DFT results

Cu (copper) (space group No. 225), pair of substitutional F and P atoms on the Cu sublattice, periodic simulation cell of 108 sites / PBEsol on rescaled r2SCAN geometries (remark: the same calculation in r2SCAN missed its lab check on indium's pairs in Cu and Ag; the two sharing one site, which wasn't tried, may be lower) / binding energy (of the most stable configuration found, positive if they attract): 0.269 eV